{"compound": "InAl6N7", "space_group": "R3m", "method": "DFT (PBEsol)", "bulk modulus [GPa]": 188}
{"compound": "Nb8Ag", "space_group": "I4/mmm", "system": "+1% biaxial strain in the (001) plane", "method": "PET-OMat-S (machine-learned potential)", "remark": "without LO-TO splitting", "top optical phonon [cm-1]": 205}
{"compound": "Ru2NiAl3", "space_group": "P-3m1", "system": "at 7.5 GPa", "method": "optB88-vdW", "density of states within about 0.2 eV of the Fermi level [states/eV per atom]": 0.228}
{"compound": "TiO2", "space_group": "R3m", "method": "HSE06+D3(BJ)", "calculated band gap [eV]": 1.9, "experimental value": "TiO2 (phase not stated): band gap = 3.2 eV"}
{"compound": "Mo2Cu3Ni", "space_group": "P-6m2", "system": "on the lattice of Mo2Ru3Ni", "method": "DFT (PBEsol)", "remark": "without LO-TO splitting", "top optical phonon [cm-1]": 257}
{"compound": "TaGa2Al", "space_group": "I4/mmm", "method": "DFT (PBEsol)", "volume [Å³/atom]": 15}
{"compound": "Pb3SnSe3Te", "space_group": "R3m", "method": "MACE-MPA-0 (machine-learned potential)", "bulk modulus [GPa]": 42}
{"compound": "Zr2TaRu6Al3", "space_group": "Cmmm", "system": "on the lattice of Zr2TaRu6In3", "method": "AM05", "density of states within about 0.4 eV of the Fermi level [states/eV per atom]": 0.552}
{"compound": "ordered GeS0.6Se0.4", "space_group": "C2/m", "method": "PET-OMAD-S (machine-learned potential)", "remark": "without LO-TO splitting", "top optical phonon [cm-1]": 206}
{"compound": "ZnTlAlSe3Te", "space_group": "P1", "method": "DFT-LDA", "energy of formation [eV/atom]": -0.5}
{"compound": "IrB3", "space_group": "P-6m2", "method": "hybrid DFT (HSE06)", "density of states within about 0.2 eV of the Fermi level [states/eV per atom]": 0.284, "mean Fermi velocity [10⁵ m/s]": 7.343}
{"compound": "AgAsO3", "space_group": "C2/m", "method": "DFT (r2SCAN)", "remark": "doubtful", "hole mass (harmonic mean over directions) [m_e]": 0.992}
{"compound": "wurtzite CdS", "space_group": "P63mc", "system": "-1% uniaxial strain along [1-100]", "method": "PBEsol0", "calculated smallest direct gap [eV]": 2.444, "experimental value": "unstrained CdS (P63mc): band gap = 2.4 eV (bulk)"}
{"compound": "TaW3", "space_group": "Immm", "system": "-2% biaxial strain in the (001) plane", "method": "PET-OMAD-S (machine-learned potential)", "energy relative to the unstrained cell [meV/atom]": 17.54, "mean in-plane stress, positive in tension [GPa]": -9.064}
{"compound": "MgYCuP2", "space_group": "Cm", "method": "MACE-MPA-0 (machine-learned potential)", "volume [Å³/atom]": 19}
{"compound": "Ba2YSbO6", "space_group": "R-3", "method": "DFT (r2SCAN)", "remark": "without LO-TO splitting", "top optical phonon [cm-1]": 767}
{"compound": "HfSc3Ta4Ga4", "space_group": "I4mm", "system": "-3% uniaxial strain along [100]", "method": "mBEEF", "density of states within about 0.4 eV of the Fermi level [states/eV per atom]": 0.729}
{"compound": "YScAlN3", "space_group": "P3m1", "system": "+1.6% uniaxial strain along [1-100]", "method": "AM05", "calculated smallest direct gap [eV]": 1.381}
{"compound": "LaYAg2Te4", "space_group": "P21", "method": "DFT (r2SCAN)", "energy of formation [eV/atom]": -1.1}
{"compound": "KTl2InF4", "space_group": "Pm", "method": "PBEsol+D3", "calculated band gap [eV]": 2.1}
{"compound": "MoPtCu", "space_group": "P-6m2", "method": "PET-OMAD-S (machine-learned potential)", "energy of formation [eV/atom]": -0.1}
{"compound": "ε-Cu3Sn", "space_group": "Pmmn", "system": "-3.6% biaxial strain in the (010) plane", "method": "DFT (r2SCAN)", "longest distance from Sn to its first shell of neighbours [Å]": 2.879, "strain normal to the (010) plane [%]": 4.933}
{"compound": "MgZnHg2SeTe3", "space_group": "Pmm2", "method": "r2SCAN-L", "volume [Å³/atom]": 32}
{"compound": "CsRb2AsF6", "space_group": "R3", "method": "hybrid DFT (HSE06)", "remark": "without LO-TO splitting", "top optical phonon [cm-1]": 504}
{"compound": "Sr5Te4Se", "space_group": "C2/m", "method": "DFT (PBEsol)", "mean electronic relative permittivity": 6.087, "long-wavelength refractive index (mean over directions)": 2.467}
{"compound": "Hg2CdSeTe2", "space_group": "Cm", "method": "DFT-LDA", "calculated band gap [eV]": 0.0}
{"compound": "B20 CoSi", "system": "-1.5% uniaxial strain along [111]", "method": "PBEsol+DMFT", "calculated band gap [eV]": 0.0}
{"compound": "ordered GaP0.6Sb0.4", "space_group": "R3m", "method": "hybrid DFT (HSE06)", "energy of formation [eV/atom]": -0.3}
{"compound": "Hf6ZnAg5", "space_group": "Cmm2", "method": "DFT (PBEsol)", "density of states within about 0.4 eV of the Fermi level [states/eV per atom]": 0.487, "shear modulus (Hill average) [GPa]": 52.22, "Young's modulus (Hill average) [GPa]": 138.2, "Poisson's ratio (Hill average)": 0.323, "longitudinal speed of sound in a polycrystal [km/s]": 4.010, "transverse speed of sound in a polycrystal [km/s]": 2.050}
{"compound": "B2SiGe3P2", "space_group": "C2", "method": "DFT (PBEsol)", "hole mass (harmonic mean over directions) [m_e]": 0.239, "shear modulus (Hill average) [GPa]": 85.36, "Young's modulus (Hill average) [GPa]": 203.8, "highest zone-centre vibration of the computed cell [cm⁻¹]": 727.2, "energy of mixing from BSi2P and BGe2P in the I-42d structure [meV/atom]": 1.297, "Poisson's ratio (Hill average)": 0.194}
{"compound": "Ta2NbAl9", "space_group": "Fmmm", "method": "DFT (PBEsol)", "bulk modulus [GPa]": 137}
{"compound": "ordered Mg0.25Zn0.75Se", "space_group": "Amm2", "method": "DFT (PBEsol)", "mean electron mass [m_e]": 0.13}